Calculated properties

| formula | case | functional | remark | onset energy of the oxygen K-edge NEXAFS spectrum at the 0.25 Mb level [eV] | centroid energy of the O K-edge absorption spectrum between 528 and 548 eV [eV] | position of the 1st of 2 absorption peaks at the O K edge [eV] | absorption peak position E_peak at the O K edge (peak 2 of 2) [eV] |
|---|---|---|---|---|---|---|---|
| amorphous InGaZnO4 of low density (5.53 g/cm³) | O atom (neighbours Ga at 1.88 Å (which has 4 O), In at 2.12 Å (5 O), In at 2.18 Å (5 O); 2.89 Å from the defect) at an O vacancy (charge +2; the missing O was bonded to 3 In; nearest metals In at 2.3 Å, In at 2.4 Å, In at 3.0 Å, Ga at 3.5 Å and In at 3.6 Å), 1 eV broadening, energy scale calibrated to ZnO's measured peak | r2SCAN with half a core hole | such values missed their lab check; a learned potential made the glass; includes a lasting rearrangement of the glass | 530.66 | 538.36 | 533.8 | 538.4 |